compound & space group & system & functional & remark & energy of adsorption per hydrogen atom from 1/2 H2, negative when bound, neglecting zero-point vibrations [eV] \\
\hline
Co & P6_3/mmc, no. 194 & freestanding 0.79-nm-thick (0001)-oriented thin film, slab of 4 atomic layers, ordered H adlayer (9.6 atoms/nm²) on the top surface & DFT (PBEsol) & not checked against measurements & -0.71 \\
NbAs & I4_1md, no. 109 & freestanding 1.13-nm-thick (112)-oriented thin film, asymmetric slab of 10 atomic layers, ordered H adlayer (3.2 atoms/nm²) on the Nb-terminated top surface & RPBE on rescaled r2SCAN geometries & not checked against measurements & -0.75 \\